With MACE-MPA-0 (machine-learned potential), we obtain for V2CoGa [Ama2] a Voigt–Reuss–Hill shear modulus of 58.22 GPa, a Hill-averaged Young's modulus of 155.5 GPa, a Poisson's ratio (Voigt–Reuss–Hill average) of 0.336, a speed of sound (longitudinal, polycrystalline) of 5.571 km/s, a polycrystalline transverse sound velocity of 2.771 km/s and a Debye temperature from elastic constants of 397.6 K.
Calculations on PbIn2O4 [Fd-3m] (in the CaIn2O4 lattice) with r²SCAN yield a Voigt–Reuss–Hill shear modulus of 20.21 GPa, a Hill-averaged Young's modulus of 58.35 GPa, a C11 of 196.2 GPa, a C12 of 161.8 GPa and a C44 of 22.50 GPa.
With MACE-MPA-0+D3(BJ) (machine-learned potential), we obtain for YGaSe3 [Pnma] a Voigt–Reuss–Hill shear modulus of 21.02 GPa, a Hill-averaged Young's modulus of 56.43 GPa, a Poisson's ratio (Voigt–Reuss–Hill average) of 0.342, a speed of sound (longitudinal, polycrystalline) of 3.873 km/s, a polycrystalline transverse sound velocity of 1.896 km/s and a Debye temperature from elastic constants of 224.7 K.
With GGA-PBEsol, we obtain for Pb2BiI [R-3m] a Voigt–Reuss–Hill shear modulus of 17.71 GPa, a Hill-averaged Young's modulus of 45.37 GPa, a C11 of 60.31 GPa, a C12 of 21.24 GPa, a C13 of 26.44 GPa and a C33 of 44.08 GPa.
Calculations on BaYAg4 [F-43m] with PET-OMAD-S (machine-learned potential) yield a Voigt–Reuss–Hill shear modulus of 14.23 GPa, a Hill-averaged Young's modulus of 39.54 GPa, a C11 of 74.68 GPa, a C12 of 51.79 GPa, a C44 of 16.46 GPa and a Poisson's ratio (Voigt–Reuss–Hill average) of 0.389.
With GGA-PBEsol, we obtain for Li2In2SiS6 [Cc] a Voigt–Reuss–Hill shear modulus of 16.88 GPa, a Hill-averaged Young's modulus of 42.27 GPa, a Poisson's ratio (Voigt–Reuss–Hill average) of 0.252, a speed of sound (longitudinal, polycrystalline) of 3.967 km/s and a polycrystalline transverse sound velocity of 2.284 km/s.
Calculations on CoCu2 [P2_1/m] with SevenNet-l3i5 (machine-learned potential) (remark: not the ground state) yield a Voigt–Reuss–Hill shear modulus of 59.83 GPa, a Hill-averaged Young's modulus of 163.3 GPa, an ω_max(Γ) of the simulation cell of 271.5 1/cm, a Poisson's ratio (Voigt–Reuss–Hill average) of 0.364, a speed of sound (longitudinal, polycrystalline) of 5.581 km/s and a polycrystalline transverse sound velocity of 2.578 km/s.
Calculations on TiTaNi2Al4 [Pmm2] with PET-OMat-S (machine-learned potential) yield a Voigt–Reuss–Hill shear modulus of 26.98 GPa, a Hill-averaged Young's modulus of 75.93 GPa, a Poisson's ratio (Voigt–Reuss–Hill average) of 0.407, a speed of sound (longitudinal, polycrystalline) of 5.152 km/s, a polycrystalline transverse sound velocity of 2.041 km/s and a Debye temperature from elastic constants of 282.0 K.